First-principles data

## amorphous In-Ga-Zn-O (In:Ga:Zn = 2:1:3), O atom (neighbours Ga at 1.93 Å (which has 4 O), Zn at 1.97 Å (4 O), Ga at 2.01 Å (5 O), Zn at 2.19 Å (5 O)), undefected host, quenched structure no. 2
HSE06 ΔSCF on r2SCAN geometries results
remark: not checked against measurements; a learned potential made the glass
ΔBE(O 1s) relative to the O mean in the defect-free film: 0.49 eV

## amorphous In-Zn-O with In:Zn = 5:1, O atom (of a hydroxyl; neighbours Zn at 2.04 Å (which has 4 O), In at 2.20 Å (6 O), Zn at 2.25 Å (4 O); H at 0.965 Å; 0.97 Å from the defect) at interstitial H (charge +1; as a hydroxyl; nearest metals Zn at 2.6 Å, In at 2.7 Å, Zn at 2.8 Å, In at 2.9 Å and In at 3.2 Å)
r2SCAN ΔSCF results
remark: a learned potential made the glass; without the cell's charged background, about 0.2 eV higher per unit of positive charge
ΔBE(O 1s) relative to the O mean in the defect-free film: 2.24 eV

## Si(100)-(2×1) with one OH and one H coadsorbed on each dimer in a non-alternating arrangement along the row, O atom (in a molecule with no bond to the surface; bonded to H and C; donating an H bond to O) of intact adsorbed acetic acid, coverage = 0.85/nm2
r2SCAN ΔSCF on r2SCAN+rVV10 geometries results
remark: not checked against measurements; at best metastable, as a reacted form is lower
O 1s core-level shift with respect to the O atom bound to H and C in gaseous AcOH: -2.04 eV
initial-state part of the O 1s shift (relative to O bonded to H and C in gaseous AcOH): -0.26 eV
final-state (screening) part of the O 1s shift (relative to O bonded to H and C in gaseous AcOH): -1.78 eV

## amorphous In-Ga-Zn-O (In:Ga:Zn = 1:1:4), O atom (neighbours Zn at 2.01 Å (which has 4 O), Zn at 2.03 Å (4 O), In at 2.14 Å (5 O), In at 2.22 Å (5 O)), undefected host, quenched structure no. 1
LAK ΔSCF on r2SCAN geometries results
remark: not checked against measurements; a learned potential made the glass
ΔBE(O 1s) relative to the O mean in the defect-free film: 0.30 eV

## amorphous In-Ga-Zn oxide (In:Ga:Zn = 4:2:3), O atom (of a hydroxyl; neighbours In at 2.17 Å (which has 5 O), In at 2.32 Å (6 O), In at 2.43 Å (5 O); H at 0.977 Å; 0.98 Å from the defect) at an O vacancy holding two H (charge +2; as one H on metal and a hydroxyl; the missing O was bonded to 3 In; nearest metals In at 2.1 Å, In at 2.5 Å, Zn at 2.8 Å, In at 2.9 Å and Zn at 3.4 Å)
LAK ΔSCF on r2SCAN geometries results
remark: a learned potential made the glass; without the cell's charged background, about 0.2 eV higher per unit of positive charge
ΔBE(O 1s) relative to the O mean in the defect-free film: 1.77 eV

## hexagonal La2O3 in P-3m1, Zr on La's site, charge +1, atom: O with 1 Zr at 2.24 Å, 4 La at 2.60 to 2.79 Å and 2 O at 2.76 to 2.81 Å, 2.2 Å from the defect
PBEsol ΔSCF on r2SCAN geometries results
remark: such values missed their lab check
O 1s core-level shift relative to the same site in the perfect crystal: 0.27 eV
ΔE_B(O 1s) relative to the perfect-crystal O site average: 0.01 eV

## monoclinic HfO2(-111) hydroxylated to 2.3 bridged and 2.3 terminal OH groups/nm², O atom (in HMoO3; bonded to H and Mo) of the adsorbed product of the step O-MoO2Cl* + H2O → O-MoO2(OH)* + HCl (earlier: MoO2Cl2 binds at O-H and loses Cl as HCl), coverage = 0.76/nm2
HSE06 ΔSCF on r2SCAN+rVV10 geometries results
remark: not checked against measurements; the product may have lower forms
E_B(O 1s) − E_B(O 1s, O bonded to Mo in MoO2Cl2 gas): -0.92 eV

## clean (001) face of TiSi2 in the C54 structure, O atom (in OH; bonded to H, and to Ti of the surface; accepting an H bond from O) of reacted H2O2 (split into OH (on Ti) and OH (on Si and Ti)), coverage = 0.64/nm2
PBEsol ΔSCF on r2SCAN+rVV10 geometries results
remark: not checked against measurements; the thin slab distorts; the surface is metastable, as it has a lower form; other products may be lower
O 1s core-level shift (CLS) referenced to gas-phase H2O2 (O bonded to H and O) after addition of the adsorbate-free substrate's work function: -5.70 eV